{"formula": "OH-terminated m-HfO2(001) (7.6 bridging OH nm⁻²)", "case": "O atom (bonded to C, and to Hf of the surface) of intact adsorbed acetic acid, coverage 0.95 per nm²", "xc": "r²SCAN on r²SCAN+rVV10 geometries", "remark": "at best metastable, as a reacted form is lower", "Bader charge of O (ground state) [e]": -1.25, "Bader charge of O (with the core hole, counting its charge) [e]": -0.73, "adsorbate's gain of Bader electrons with the core hole (which overstates the charge transfer)": 0.14}
{"formula": "baddeleyite (zirconium oxide)", "case": "La_Zr–Y_Zr pair, charge 0, atom: O with 2 Zr at 2.00 to 2.12 Å and 1 La at 2.23 Å, 2.2 Å from the defect", "xc": "r2SCAN", "Bader charge of O (ground state) [e]": -1.29, "change in the Bader charge of O (from the perfect crystal) [e]": 0.01}
{"formula": "hydroxylated hexagonal La2O3(0001) (10.0 OH/nm²)", "case": "O atom (in C4H13N2OZr; bonded to H and Zr; accepting an H bond from O) of the adsorbed product of the step O-Zr(NMe2)3* + H2O → O-Zr(NMe2)2(OH)* + HNMe2 (earlier: Zr(NMe2)4 binds at O-H and loses NMe2 as HNMe2), coverage 0.83 per nm²", "xc": "r²SCAN on r²SCAN+rVV10 geometries", "remark": "one of several forms of this termination; the surface is metastable, as it has a lower form; the product may have lower forms; a little less sure, as it converged slowly", "Bader charge of O (with the core hole, counting its charge) [e]": -0.81, "adsorbate's gain of Bader electrons with the core hole (which overstates the charge transfer)": 0.19}
{"formula": "α-cristobalite SiO2(101) with 4.9 single silanols per nm²", "case": "surface O atom (bonded to H and Si, and to Al of the adsorbate; 0.1 Å below the adsorbate-free surface's top heavy atom) beside the adsorbed product of the step O-AlEt2* + O3 → O-AlEt(CH2CH2-OOOH)* (earlier: AlEt3 monomer binds at O-H and loses Et as C2H6), coverage 0.61 per nm²", "xc": "r²SCAN on r²SCAN+rVV10 geometries", "remark": "the product may have lower forms", "Bader charge of O (ground state) [e]": -1.53, "Bader charge of O (with the core hole, counting its charge) [e]": -1.07}